Computed values

Formula & Symmetry & System & Theory & Remark & Result \\
\hline
monoclinic Pt₂ZnNi₃ & C2/m & - & GGA-PBE & - & net magnetic moment μ 0.27 μB per atom \\
tetragonal Bi₅GaIn₄ & I4̄m2 & (100) surface plane, 9.6 Å slab & WC & doubtful: it includes the strain energy of another functional's geometry & γ_surf 0.35 J m-2 \\
orthorhombic Sn₂ZrHfO₈ & P222 & - & SevenNet-0 (machine-learned potential) & - & frequency of the highest optical mode at Γ in the computed cell 709.9 cm^-1 \\
tungsten disilicide (WSi₂) & - & (0001)-oriented slab, ~9 Å thick, outermost Si replaced by As & GGA-PBE & - & mean NN distance 2.519 Å; out-of-plane distance between the outermost atoms 7.088 Å; dNN between a substituted site and the rest of the film 2.687 Å \\